1. Hf3Zr3C (P1): DFT-r2SCAN ΔEf -0.28 eV per atom
2. tetragonal Hf₄RhZn (P4/mmm), +2% (001) biaxial strain: DFT-HSE06 cell volume per atom 19.7 Å3/atom
3. tetragonal LaRu₂B₂ (I4/mmm): DFT-PBEsol cell volume per atom 15.6 Å3/atom
4. tetragonal KSrHf₂O₆ (P4/mmm), keeping the KSrNb₂O₆ lattice: DFT-HSE06 electronic density of states near the Fermi level (within about 0.2 eV) 0.426 states/eV per atom
5. monoclinic Mg₄Se₃Te (Cm), uniaxial strain ∥ [010]: +1%: DFT-HSE06 theoretical E_gap 2.98 eV
6. orthorhombic Ti₂NbRuAl₄ (Pmmm): SevenNet-0 (machine-learned potential) (remark: doubtful: it relaxed to a cell whose proportions differ from the given one's by over 8%; without LO-TO splitting) highest optical phonon frequency at Γ 301 cm-1
7. triclinic CsRbHOCl (P1), +1.5% (001) biaxial strain: evGW0@r2SCAN theoretical lowest direct bandgap 6.070 eV
8. Fe3Pt3Sb2As (P-6), on the lattice of Fe3Ni3Sb2As: DFT-r2SCAN mean distance to the closest neighbouring atom 2.404 angstrom, average Pt-site bond length (10 nearest neighbors) 2.659 angstrom